First-principles data

Ti$_2$SiGe [Pmma], biaxial ε$_∥$ = +2%, (010) plane by LDA -> DOS within ~0.2 eV of E$_F$ 0.663 states/eV per atom, ⟨σ$_∥$⟩ (tension positive) 2.567 GPa
YScInN$_3$ [C2/m] by GGA-PBEsol (remark: doubtful: it includes the strain energy of another functional's geometry) -> formation energy per atom -1.21 eV/atom
SnSiO$_4$ [C2] by GGA-PBE -> orientationally averaged effective hole mass (harmonic average) 2.008 m0
InGaAl₂P₄ [P3m1] by MACE-MPA-0 (machine-learned potential) -> average volume per atom 22.2 Å³/atom
B2 AuZn, biaxial ε$_∥$ = -3.6%, (001) plane by LDA (remark: doubtful) -> E(ε) − E(0) 6.283 meV atom⁻¹
ScNiSb [F-43m], with the lattice vectors of LuNiSb by GGA-PBE -> net magnetization 0.00 μ_B/atom
nitratine (NaNO$_3$) [R-3c], biaxial ε$_∥$ = +1.5%, (0001) plane by HSE06@PBE -> calculated E$_g$^dir 5.441 eV
Lu$_2$Y [R-3m] by GGA-PBE -> calculated energy band gap 0.00 eV
NiAg$_7$ [Cmmm] by EAM (force field) -> average volume per atom 16.5 Å³/atom
B3 AgBr by SevenNet-0 (machine-learned potential) -> polycrystalline longitudinal sound velocity 2.692 km s⁻¹, v$_t$ (polycrystal) 0.891 km s⁻¹, Debye temperature from elastic constants 95.58 K; vs experimental value: AgBr (Fm-3m): longitudinal speed of sound = 3.06 km/s (low temperature, LA phonon velocity near zone centre), Debye temperature = 150 K
PtRu$_2$Ni [P-6m2] by PET-OMat-S (machine-learned potential) -> average volume per atom 13.6 Å³/atom
MgZnSe2 [R3m], at 4.5 GPa by GLLB-SC -> orientationally averaged effective hole mass (harmonic average) 0.395 m0
rutile SnO$_2$ by PET-OMAD-S (machine-learned potential) -> energy per atom referenced to the P6222 structure -490.5 meV atom⁻¹
CrCo$_2$Al [Fm-3m], biaxial ε$_∥$ = +0.8%, (001) plane by GGA-PBEsol -> mass density 7.259 g/cm^3, avg. NN distance r$_{NN}$ 2.446 Å, smallest first-neighbour distance of cobalt 2.446 Å, distance from Co to its farthest first-shell neighbor 2.446 Å, (001) out-of-plane strain -1.003 %
SnSi2O6 [C2] by GGA-PBE -> average volume per atom 14.9 Å³/atom
Y$_2$O$_3$ [P-42$_1$c], biaxial ε$_∥$ = +0.8%, (110) plane by TPSS -> conduction-band effective mass 0.51 m0
ZrReB$_4$ [P-6m2] by LDA -> formation energy per atom -0.40 eV/atom
MnCoSb$_2$As$_2$ [Pm], under an applied pressure of 12 GPa by GGA-PBE -> unit-cell parameter a 5.457 Å, cell length b 2.979 Å, c 6.119 Å, mass density 8.466 g/cm^3, avg. NN distance r$_{NN}$ 2.390 Å, smallest first-neighbour distance of manganese 2.341 Å
CoPt2NiSi4 [Pm], -2% biaxial strain in the (010) plane by GGA-PBEsol -> calculated energy band gap 0.00 eV
SbB$_5$P$_6$ [Amm2] by optB88-vdW -> DOS within ~0.4 eV of E$_F$ 0.296 states/eV per atom
tetragonal MoGe$_2$ by PW91 (remark: without LO-TO splitting) -> maximum zone-center phonon frequency (no LO-TO splitting) 256 cm^-1
Ni$_2$Sn [P6$_3$/mmc], under an applied pressure of 10 GPa by GGA-PBEsol -> average volume per atom 12.8 Å³/atom
hexagonal CrSi$_2$, ε_[0001] = -1.2%, uniaxial by r²SCAN -> conduction-band effective mass 0.90 m0; vs experimental value: unstrained CrSi2 (C40, P6222): electron mass = 7 m_e (density-of-states, approximate)
Ta$_4$WVC$_6$ [P3m1] by GGA-PBEsol (remark: doubtful: it includes the strain energy of another functional's geometry) -> formation energy per atom -0.48 eV/atom
chalcopyrite CdSnSb$_2$, (001) biaxial strain, ε$_∥$ = +1.5%, ε$_⊥$ = 0 by r²SCAN -> E(ε) − E(0) 4.143 meV atom⁻¹, ⟨σ$_∥$⟩ (tension positive) 1.322 GPa
hcp Au [P6$_3$/mmc] by GGA-PBE -> bulk modulus B 137 GPa; vs experimental value: Au (Fm-3m): bulk modulus = 173.2 GPa (298 K, isothermal)
WPCl [P-6m2], at 1 GPa by rev-vdW-DF2 -> DOS within ~0.2 eV of E$_F$ 0.648 states/eV per atom
wurtzite GaP, biaxial ε$_∥$ = +2%, (10-10) plane by CHGNet 0.3.0 (machine-learned potential) -> lowest optical phonon frequency at Γ (imaginary shown as negative) 57.79 cm^-1
TiW$_3$ [Ama2] by optB88-vdW -> DOS within ~0.2 eV of E$_F$ 0.912 states/eV per atom
monoclinic WO$_3$ [P2$_1$/c], biaxial ε$_∥$ = -1%, (001) plane by GGA-PBEsol (remark: doubtful) -> orientationally averaged effective hole mass (harmonic average) 1.777 m0
Cd2ZnSe3 [P3m1] by LDA -> formation energy per atom -0.48 eV/atom
CdHgSeTe [P3m1] by PET-MAD-S 1.6 (machine-learned potential) -> average volume per atom 32.4 Å³/atom